Within r2SCAN+rVV10, the etch step (*O)2SiF2 + Cl2(g) → (*O)SiClF2 + *OCl (Cl2 breaking the Si-O back bond) on F-decorated α-quartz SiO2(0001), 9.7 F per nm² (1.44 nm² cell) is found to have a Si-Cl separation at the saddle point (bond formed in the reaction) of 2.69 Å, an O-Cl separation at the saddle point (bond formed in the reaction) of 1.89 Å, a Cl-Cl distance at the transition state, a bond that the reaction breaks of 2.28 Å, a silicon-oxygen distance in the transition-state geometry, for the bond that breaks of 3.01 Å and a lower bound on the barrier's imaginary frequency along the reaction coordinate at the transition state of 101 cm⁻¹.

The etch step (*N)2SiF2 + HCl(g) → (*N)SiClF2 + *NH (HCl breaking the Si-N back bond; once the site has reacted with 1 HF) on amorphous Si3N4 with 4.3 NH2 and 4.3 NH per nm² (at the Si that starts bonded to F at 1.59, F at 1.60, N at 1.71 and N at 1.73 Å, whose 1.71 Å bond breaks, 1.16 nm² cell) was studied in r2SCAN+rVV10 (remark: one patch of a glass that a learned potential made; one site of one small amorphous model; the saddle covers only a later part of the step; the saddle may be that of another motion; the surface is metastable, as it has a lower form), where its Si-Cl distance at the transition state (a bond that the reaction forms) equals 2.30 Å, its N-H distance at the transition state (a bond that the reaction forms) equals 1.03 Å, its chlorine–hydrogen separation in the transition state for the bond that breaks equals 2.24 Å and its silicon–nitrogen separation in the transition state for the bond that breaks equals 1.92 Å.